Simulation summary

When SrIrAlSi2 in I-4m2 is calculated with DFT-r2SCAN, the volume is 18 Å³/atom.